Calculated properties

O vacancy with added H near the amorphous HfO2/amorphous SiO2 interface, 0.3 Å from interface 1 on the amorphous HfO2 side
functional: TASK
remark: one site in one model; a metastable level in HSE06; the same calculation in HSE06 missed its lab check
trap energy ET − EV for the +1/0 transition, with respect to the a-HfO2 valence band: 4.27 eV

an O vacancy near the interface of amorphous HfO2 on amorphous Al2O3, 5.2 Å into the amorphous HfO2 from interface 2, at a site bonded to 4 Hf
functional: TASK
remark: one site in one model; the glass itself may hold the carrier; the same calculation in HSE06 missed its lab check
trap energy ET − EV for the 0/-1 transition, with respect to the a-HfO2 valence band: 4.43 eV
trap energy ET − EV for the -1/-2 transition, with respect to the a-HfO2 valence band: 4.91 eV